Within r2SCAN+rVV10, ordered Cs₀.₆Na₀.₄I (Immm) is found to have an energy spacing of the two uppermost valence bands of 0.00 eV.
Ca2NiRh3Ge4 (P-4m2) was studied in DFT (r2SCAN), where its zz component of the Ca electric-field-gradient tensor in its principal axis system equals 1.18 ×10²¹ V/m², its EFG asymmetry (Ca) equals 0.15, its size of the Ca NMR quadrupolar coupling C_Q equals 1.16 MHz, its frequency of the uppermost Ca NQR line equals 0.248 MHz, its zz component of the Ni electric-field-gradient tensor in its principal axis system equals -1.04 ×10²¹ V/m² and its EFG asymmetry (Ni) equals 0.00.
Within hybrid DFT (HSE06), SrFe3(CO3)4 (R3) is found to have a computed E_gap of 3.80 eV.
Ni(SCN)2 (C2/m) was studied in r2SCAN+rVV10, where its electron effective mass m* (in-plane) equals 2.5 m_e, its conduction-band density-of-states effective mass equals 9.8 m_e, its CB effective density of states at 300 K equals 7.8e+20 cm^-3, its splitting between the lowest CB and the next like-spin CB equals 0.48 eV, its hole effective mass equals 1.1 m_e and its hole effective mass parallel to the layers equals 0.76 m_e.